Task: estimate the r²SCAN+D3(BJ) result for a 2D form of Hf3S2Se3Te (space group Cm) (1 layer).
Answer: energy of cleavage 0.31 J/m²

Task: estimate the HISS result for FeTi2O5(001) surface (space group Cmcm) (15.0 Å film).
Answer: maximum atom-resolved spin moment 3.561 Bohr magnetons

Q: What does MACE-MPA-0 (machine-learned potential) give for ZrRh6Ge4 (space group P-6m2)?
A: The Hill shear modulus is 69.80 GPa, the E_VRH is 186.6 GPa, the elastic tensor component C11 is 288.4 GPa, the elastic tensor component C12 is 138.0 GPa, the elastic tensor component C13 is 160.6 GPa and the elastic tensor component C33 is 224.3 GPa.

Q: What does OFR2 give for Cd at the In position (CdIn) (site 1 of 2) in In2Ga2SeTe3 (space group P3m1) (1 in 8) (remark: doubtful: the moment doesn't fit the electron count, so bands are partly filled on this k-mesh)?
A: The net spin magnetic moment per cell is 0.775 Bohr magnetons and the maximum atom-resolved spin moment is 0.046 Bohr magnetons.

Q: What does PBEsol give for a neutral Pd-on-Si antisite (site 1 of 3) in Sr2Pt3PdSi4 (space group P-4m2) (30-atom cell)?
A: The density of electronic states g(E) within roughly 0.4 eV on either side of the Fermi level is 0.510 states/eV per atom.

Q: What does r2SCAN give for RbBaHgBi(110) surface (space group F-43m) (5.9 Å film)?
A: The electron affinity χ is 1.78 eV.

Task: estimate the GW (G0W0 from PBE) result for a (010)-oriented film of KLi2Sb (about 14 Å thick (on the ordered crystal's own axes)).
Answer: theoretical band gap Eg 2.01 eV

Task: estimate the r²SCAN+rVV10 result for Bi at the Sn position (BiSn) in Sr2ZrSnO6 (space group P21/c) (1 in 4) (remark: doubtful: the moment doesn't fit the electron count, so bands are partly filled on this k-mesh).
Answer: theoretical largest eigenvalue gap in the neighborhood of the Fermi level 1.958 eV and theoretical occupied-unoccupied gap 0.000 eV

Task: estimate the PBEsol result for rock salt PbTe(110) surface (space group Fm-3m) (13.7 Å film).
Answer: surface formation energy 0.35 J/m²

Q: What does r2SCAN give for a neutral Sn vacancy (site 3 of 3) in SnGeTe2 (space group C2) (36-atom cell)?
A: The theoretical largest eigenvalue gap in the neighborhood of the Fermi level is 0.476 eV and the theoretical occupied-unoccupied gap is 0.000 eV.

Q: What does r2SCAN give for a (010) film of Hf2CuGe (about 8 Å thick (on the ordered crystal's own axes), with Au for the outermost Cu)?
A: The density of electronic states g(E) within roughly 0.2 eV on either side of the Fermi level is 0.732 states/eV per atom.

Task: estimate the HSE06 result for Y at the Bi position (YBi) (site 1 of 2) in rhombohedral BaBiO3 (space group R-3) (1 in 6).
Answer: energy of substitution -6.91 eV

Task: estimate the r2SCAN result for the (100) surface of TiNi8 (space group I4/mmm) (7.4 Å film).
Answer: electron work function 4.55 eV

Q: What does HSEsol+SOC give for the (001) surface of Y2PtSi (space group P21/m) (14.6 Å film) (remark: doubtful: it includes the strain energy of another functional's geometry)?
A: The surface formation energy is 1.38 J/m².

Task: estimate the PET-OMat-S (machine-learned potential) result for Ca at the Mo position (CaMo) in WC-type MoC (1 in 18).
Answer: energy of substitution 4.29 eV

Task: estimate the HSE06@PBE result for Ga2AlP3 (space group P3m1).
Answer: theoretical largest eigenvalue gap in the neighborhood of the Fermi level 2.175 eV and theoretical occupied-unoccupied gap 2.175 eV

Q: What does r2SCAN give for a neutral C vacancy in Ge5Si2C (space group Pm) (32-atom cell)?
A: The density of electronic states g(E) within roughly 0.4 eV on either side of the Fermi level is 0.174 states/eV per atom.

Q: What does r2SCAN give for the neutral C vacancy (Vac_C) (next to 6 Ta) in Ta5W2VC8 (space group Cm) (48-atom cell)?
A: The mean radial shift ⟨Δr⟩ of the defect's first neighbours (negative if inward) is 0.060 angstrom and the largest displacement of a host atom is 0.107 angstrom.

Task: estimate the HSE06 result for a (110) film of AuCu2Zn (about 9 Å thick ({101} on the underlying tetragonal axes)).
Answer: theoretical band gap Eg 0.00 eV

Task: estimate the r²SCAN+rVV10 result for In at the Tl position (InTl) in SrTl2O2 (space group R-3m) (1 in 14).
Answer: energy of substitution -0.12 eV

Q: What does DD-r²SCANH give for Mg2TeS (space group Cmmm)?
A: The theoretical band gap Eg is 3.95 eV.

Q: What does M11-L give for the neutral Be vacancy (VBe) (site 1 of 2) in Be2Ru (space group P63/mmc) (36-atom cell)?
A: The density of electronic states g(E) within roughly 0.4 eV on either side of the Fermi level is 0.672 states/eV per atom.

Q: What does SevenNet-0 (machine-learned potential) give for Ti3CrCN3 (space group R3m)?
A: The E_f is -1.21 eV/atom.

Task: estimate the PBEsol result for a (010)-oriented film of Ta5Sn (about 14 Å thick ({110} on the underlying cubic axes), with V for the outermost Ta) (remark: doubtful).
Answer: density of electronic states g(E) within roughly 0.2 eV on either side of the Fermi level 1.180 states/eV per atom, near-EF spin polarization -10.05 % and maximum atom-resolved spin moment 1.528 Bohr magnetons

Task: estimate the GAM result for Ti4CuGa5(101) surface (space group P4/m) (13.1 Å film) (remark: doubtful: it includes the strain energy of another functional's geometry).
Answer: surface formation energy 2.43 J/m²

Task: estimate the PBEsol result for Ta8Ag(110) surface (space group I4/mmm) (13.6 Å film).
Answer: surface formation energy 2.95 J/m²

Q: What does HSE06 give for a neutral Nb-on-Mg antisite in MgNb2S4 (space group Pnnm) (28-atom cell, from the pure elements) (remark: doubtful: it includes the strain energy of another functional's geometry)?
A: The formation energy is 1.66 eV.

Task: estimate the PBEsol result for Ru3Pt5(110) surface (space group P4/mmm) (7.7 Å film).
Answer: electron work function 5.51 eV

Task: estimate the HISS result for a 2D form of Hf4ZrS4Se6 (space group Cm) (2 layers).
Answer: electron affinity χ 4.98 eV

Q: What does PBEsol give for BaMo3Te3(0001) surface (space group P63/m) (11.4 Å film)?
A: The electron work function is 3.35 eV.

Task: estimate the PBEsol result for Al substituting for Sb in YGa2Sb (space group P4/mmm) (1 in 8).
Answer: density of electronic states g(E) within roughly 0.4 eV on either side of the Fermi level 0.392 states/eV per atom

Task: estimate the AM05+U result for Sc2AgSi2 (space group P4/mbm).
Answer: density of electronic states g(E) within roughly 0.4 eV on either side of the Fermi level 0.493 states/eV per atom